compound & method & remark & bond dissociation energy at 298 K (as an enthalpy) [kJ/mol] \\
\hline
the gas-phase reaction TaCl3 → TaCl2 + Cl & CCSD(T)//PBE0-D3(BJ) & a ground state's spin is unsure & 462.2 \\
the gas-phase reaction SiF3(SH) → SiF3 + SH & r2SCAN-D4//PBE0-D3(BJ) & not checked against measurements & 389.3 \\